Calculated properties

CuGa2Pt6 in P4_2/mnm / DFT (r2SCAN) / 4p-projected electron count per Ga site in the occupied bands 2.3 / EF-referenced center of mass of the occupied Ga 4p partial DOS -4.78 eV
LiO12Te2V3 in P-1 / DFT (r2SCAN) / 2p-projected electron count per O site in the occupied bands 4.8 / VBM-referenced center of mass of the occupied O 2p partial DOS -2.65 eV
C18H8B2N4S4 in P-1 / r²SCAN+rVV10 / 2p-projected electron count per C site in the occupied bands 2.7 / VBM-referenced center of mass of the occupied C 2p partial DOS -4.97 eV / 1s-projected electron count per H site in the occupied bands 0.7 / VBM-referenced center of mass of the occupied H 1s partial DOS -5.56 eV / 2p-projected electron count per B site in the occupied bands 2.0 / VBM-referenced center of mass of the occupied B 2p partial DOS -3.17 eV
Sr6Bi2PI3 in C2/m / r²SCAN+rVV10 / 5p-projected electron count per I site in the occupied bands 5.7 / VBM-referenced center of mass of the occupied I 5p partial DOS -4.05 eV
BaInPd2 in R-3m / DFT (r2SCAN) / 5p-projected electron count per Ba site in the occupied bands 6.0 / EF-referenced center of mass of the occupied Ba 5p partial DOS -13.84 eV / 4d-projected electron count per Pd site in the occupied bands 9.5 / EF-referenced center of mass of the occupied Pd 4d partial DOS -2.81 eV / 5s-projected electron count per In site in the occupied bands 1.4 / EF-referenced center of mass of the occupied In 5s partial DOS -5.84 eV
InMgScZr in Pmmm / DFT (r2SCAN) / 3d-projected electron count per Sc site in the occupied bands 1.9 / EF-referenced center of mass of the occupied Sc 3d partial DOS -1.37 eV / 4d-projected electron count per Zr site in the occupied bands 3.3 / EF-referenced center of mass of the occupied Zr 4d partial DOS -1.45 eV / 5s-projected electron count per In site in the occupied bands 1.3 / EF-referenced center of mass of the occupied In 5s partial DOS -6.02 eV
AuP2Sn3 in I4/mmm / DFT (r2SCAN) / 3p-projected electron count per P site in the occupied bands 3.7 / EF-referenced center of mass of the occupied P 3p partial DOS -3.32 eV
B4DyMo in Pbam / DFT (r2SCAN) / 5d-projected electron count per Dy site in the occupied bands 2.0 / VBM-referenced center of mass of the occupied Dy 5d partial DOS -3.64 eV / 4d-projected electron count per Mo site in the occupied bands 5.0 / VBM-referenced center of mass of the occupied Mo 4d partial DOS -3.08 eV / 2p-projected electron count per B site in the occupied bands 2.5 / VBM-referenced center of mass of the occupied B 2p partial DOS -4.20 eV
As2PaRb in R-3m / r²SCAN+rVV10 / 4p-projected electron count per Rb site in the occupied bands 6.0 / VBM-referenced center of mass of the occupied Rb 4p partial DOS -11.08 eV / 6d-projected electron count per Pa site in the occupied bands 2.9 / 5f-projected electron count per Pa site in the occupied bands 1.6 / VBM-referenced center of mass of the occupied Pa 5f partial DOS -0.50 eV / 4s-projected electron count per As site in the occupied bands 1.5
AlInSc2 in Pmmm / DFT (r2SCAN) / 3d-projected electron count per Sc site in the occupied bands 1.9 / EF-referenced center of mass of the occupied Sc 3d partial DOS -1.53 eV / 5s-projected electron count per In site in the occupied bands 1.1 / EF-referenced center of mass of the occupied In 5s partial DOS -6.07 eV / 5p-projected electron count per In site in the occupied bands 2.5 / EF-referenced center of mass of the occupied In 5p partial DOS -2.61 eV
Ag5Au2Te4 in C2/m / r²SCAN+rVV10 / 4d-projected electron count per Ag site in the occupied bands 9.9 / EF-referenced center of mass of the occupied Ag 4d partial DOS -4.24 eV / 5d-projected electron count per Au site in the occupied bands 9.7 / EF-referenced center of mass of the occupied Au 5d partial DOS -4.45 eV / 5s-projected electron count per Te site in the occupied bands 1.9 / EF-referenced center of mass of the occupied Te 5s partial DOS -11.35 eV
B6Ba2CoO12 in R-3 / r²SCAN+U / 2p-projected electron count per O site in the occupied bands 5.0 / VBM-referenced center of mass of the occupied O 2p partial DOS -3.94 eV
RbSr2NpO6 in P21/c / DFT (r2SCAN) / 2p-projected electron count per O site in the occupied bands 4.8 / VBM-referenced center of mass of the occupied O 2p partial DOS -1.72 eV
B4BaMo3O12 in C2 / r²SCAN+U / 2p-projected electron count per O site in the occupied bands 5.0 / VBM-referenced center of mass of the occupied O 2p partial DOS -4.22 eV
CoGa3Y2 in Cm / DFT (r2SCAN) / 4d-projected electron count per Y site in the occupied bands 2.1 / EF-referenced center of mass of the occupied Y 4d partial DOS -2.25 eV / 3d-projected electron count per Co site in the occupied bands 7.7 / EF-referenced center of mass of the occupied Co 3d partial DOS -2.16 eV / 4s-projected electron count per Ga site in the occupied bands 1.1 / EF-referenced center of mass of the occupied Ga 4s partial DOS -6.69 eV
F4V in Pnnm / r²SCAN+U+rVV10 / 3d-projected electron count per V site in the occupied bands 2.7 / VBM-referenced center of mass of the occupied V 3d partial DOS -4.02 eV / 2p-projected electron count per F site in the occupied bands 5.5 / VBM-referenced center of mass of the occupied F 2p partial DOS -4.18 eV
Bi6SiTe10 in R-3m / r²SCAN+rVV10 / 5p-projected electron count per Te site in the occupied bands 4.3 / VBM-referenced center of mass of the occupied Te 5p partial DOS -2.41 eV
C4NTi8 in R-3m / DFT (r2SCAN) / 3d-projected electron count per Ti site in the occupied bands 2.8 / EF-referenced center of mass of the occupied Ti 3d partial DOS -2.43 eV / 2p-projected electron count per C site in the occupied bands 3.4 / EF-referenced center of mass of the occupied C 2p partial DOS -3.56 eV / 2p-projected electron count per N site in the occupied bands 4.2 / EF-referenced center of mass of the occupied N 2p partial DOS -4.83 eV
NaAg2SbCl6 in R3 / r²SCAN+rVV10 / 4d-projected electron count per Ag site in the occupied bands 9.9 / VBM-referenced center of mass of the occupied Ag 4d partial DOS -1.66 eV / 5s-projected electron count per Sb site in the occupied bands 2.0 / VBM-referenced center of mass of the occupied Sb 5s partial DOS -7.33 eV / 5p-projected electron count per Sb site in the occupied bands 1.9 / 3p-projected electron count per Cl site in the occupied bands 5.5
Ba4PdSi3 in Pmm2 / DFT (r2SCAN) / 5p-projected electron count per Ba site in the occupied bands 6.0 / EF-referenced center of mass of the occupied Ba 5p partial DOS -14.20 eV / 4d-projected electron count per Pd site in the occupied bands 9.5 / EF-referenced center of mass of the occupied Pd 4d partial DOS -3.27 eV / 3p-projected electron count per Si site in the occupied bands 3.6 / EF-referenced center of mass of the occupied Si 3p partial DOS -2.12 eV
CoC4O4·4H2O in C2/c / r²SCAN+U+rVV10 / 2p-projected electron count per O site in the occupied bands 4.9 / VBM-referenced center of mass of the occupied O 2p partial DOS -4.98 eV
BaNiSn in P21/c / DFT (r2SCAN) / 5p-projected electron count per Sn site in the occupied bands 3.5 / EF-referenced center of mass of the occupied Sn 5p partial DOS -2.07 eV
IrRu4Ti5 in P4/mmm / DFT (r2SCAN) / 3d-projected electron count per Ti site in the occupied bands 2.8 / EF-referenced center of mass of the occupied Ti 3d partial DOS -3.05 eV / 4d-projected electron count per Ru site in the occupied bands 7.4 / EF-referenced center of mass of the occupied Ru 4d partial DOS -3.28 eV / 5d-projected electron count per Ir site in the occupied bands 8.0 / EF-referenced center of mass of the occupied Ir 5d partial DOS -4.15 eV
KLaSiTe4 in P2_1 / r²SCAN+rVV10 / 5s-projected electron count per Te site in the occupied bands 1.8 / VBM-referenced center of mass of the occupied Te 5s partial DOS -10.36 eV / 5p-projected electron count per Te site in the occupied bands 4.5 / VBM-referenced center of mass of the occupied Te 5p partial DOS -1.80 eV
VFe4Rh in Cmmm / DFT (r2SCAN) / 3d-projected electron count per V site in the occupied bands 3.9 / EF-referenced center of mass of the occupied V 3d partial DOS -2.45 eV / 3d-projected electron count per Fe site in the occupied bands 6.7 / EF-referenced center of mass of the occupied Fe 3d partial DOS -3.07 eV / 4d-projected electron count per Rh site in the occupied bands 8.4 / EF-referenced center of mass of the occupied Rh 4d partial DOS -3.42 eV
TiVMoO6 in P42nm / r²SCAN+U / 3d-projected electron count per Ti site in the occupied bands 1.8 / VBM-referenced center of mass of the occupied Ti 3d partial DOS -5.00 eV / 3d-projected electron count per V site in the occupied bands 3.0 / VBM-referenced center of mass of the occupied V 3d partial DOS -2.48 eV / 4d-projected electron count per Mo site in the occupied bands 3.5 / VBM-referenced center of mass of the occupied Mo 4d partial DOS -5.07 eV
CoGa6Y in P4/mmm / DFT (r2SCAN) / 4p-projected electron count per Ga site in the occupied bands 2.1 / EF-referenced center of mass of the occupied Ga 4p partial DOS -3.96 eV
CoMn2O4Si in Cm / r²SCAN+U / 3d-projected electron count per Co site in the occupied bands 7.9 / VBM-referenced center of mass of the occupied Co 3d partial DOS -1.29 eV / 3d-projected electron count per Mn site in the occupied bands 5.3 / VBM-referenced center of mass of the occupied Mn 3d partial DOS -3.77 eV / 3p-projected electron count per Si site in the occupied bands 0.9 / VBM-referenced center of mass of the occupied Si 3p partial DOS -7.26 eV
CaLa2Rh4Sn3 in P-4m2 / DFT (r2SCAN) / 5d-projected electron count per La site in the occupied bands 2.0 / EF-referenced center of mass of the occupied La 5d partial DOS -2.29 eV / 4f-projected electron count per La site in the occupied bands 0.2 / EF-referenced center of mass of the occupied La 4f partial DOS -1.67 eV / 4d-projected electron count per Rh site in the occupied bands 8.5 / EF-referenced center of mass of the occupied Rh 4d partial DOS -2.29 eV
GaNNbTi in P-6m2 / DFT (r2SCAN) / 3d-projected electron count per Ti site in the occupied bands 2.7 / EF-referenced center of mass of the occupied Ti 3d partial DOS -2.87 eV / 4d-projected electron count per Nb site in the occupied bands 3.9 / EF-referenced center of mass of the occupied Nb 4d partial DOS -3.23 eV / 4s-projected electron count per Ga site in the occupied bands 1.1 / EF-referenced center of mass of the occupied Ga 4s partial DOS -6.63 eV
BaKNbSe4 in P2_1/m / r²SCAN+rVV10 / 3p-projected electron count per K site in the occupied bands 6.0 / VBM-referenced center of mass of the occupied K 3p partial DOS -13.17 eV / 5p-projected electron count per Ba site in the occupied bands 6.0 / VBM-referenced center of mass of the occupied Ba 5p partial DOS -12.32 eV / 4d-projected electron count per Nb site in the occupied bands 4.0 / 4p-projected electron count per Se site in the occupied bands 4.8
C3H3AgN2 in Pbca / r²SCAN+rVV10 / 4d-projected electron count per Ag site in the occupied bands 9.7 / VBM-referenced center of mass of the occupied Ag 4d partial DOS -3.07 eV / 2p-projected electron count per C site in the occupied bands 2.9 / VBM-referenced center of mass of the occupied C 2p partial DOS -4.99 eV / 2p-projected electron count per N site in the occupied bands 3.4 / VBM-referenced center of mass of the occupied N 2p partial DOS -4.78 eV